Simulation summary

Task: estimate the r2SCAN, from the optical spectrum result for tetragonal SrCaPb₄Sn₂ [P4/mmm].
Answer: plasma frequency of the Drude term 4.36 eV

Q: What does r2SCAN, from the optical spectrum give for tetragonal SrPt₂Ga₂ [P4/nmm] (wavelength: 633, thickness: 10)?
A: The plasma frequency of the Drude term is 4.67 eV.

Q: What does r2SCAN, from the optical spectrum give for rhombohedral Al₂Hf₅N₃ [R-3m]?
A: The plasma frequency of the Drude term is 3.33 eV.

Q: What does r2SCAN, from the optical spectrum give for tetragonal YZrN₂ [I4₁/amd]?
A: The plasma frequency of the Drude term is 6.05 eV.

Task: estimate the r2SCAN, from the optical spectrum result for hexagonal PdPb [P6₃/mmc].
Answer: plasma frequency of the Drude term 7.20 eV

Task: estimate the r2SCAN, from the optical spectrum result for MgGa3Ge [P4/nmm].
Answer: plasma frequency of the Drude term 6.29 eV

Task: estimate the r2SCAN+rVV10, from the optical spectrum result for tetragonal RbCdIn₇ [P4/mmm].
Answer: plasma frequency of the Drude term 5.21 eV

Q: What does r2SCAN, from the optical spectrum give for rhombohedral Au₅Cd [R32]?
A: The plasma frequency of the Drude term is 8.09 eV.

Q: What does r2SCAN, from the optical spectrum give for Lu2Pd2In [P4/mbm]?
A: The plasma frequency of the Drude term is 3.79 eV.

Task: estimate the r2SCAN, from the optical spectrum result for rhombohedral AgSn₅As₃P [R3m].
Answer: plasma frequency of the Drude term 5.50 eV

Q: What does PBEsol, from the optical spectrum give for cubic palladium monogermanide [Pm-3m] (wavelength: 800, thickness: 10)?
A: The plasma frequency of the Drude term is 7.85 eV.

Q: What does r2SCAN, from the optical spectrum give for 1H-CaAlSi?
A: The plasma frequency of the Drude term is 4.34 eV.

Q: What does PBE, from the optical spectrum give for B2 CuBe (wavelength: 800, thickness: 10)?
A: The plasma frequency of the Drude term is 9.38 eV.

Q: What does r2SCAN, from the optical spectrum give for cubic Ca₂PdAs [Fm-3m]?
A: The plasma frequency of the Drude term is 4.18 eV.

Q: What does r2SCAN, from the optical spectrum give for Sr2MgGe2 [P4/mbm]?
A: The plasma frequency of the Drude term is 2.58 eV.

Task: estimate the r2SCAN, from the optical spectrum result for tetragonal Sr₃Au₂O₄Cl₂ [I4/mmm].
Answer: plasma frequency of the Drude term 3.74 eV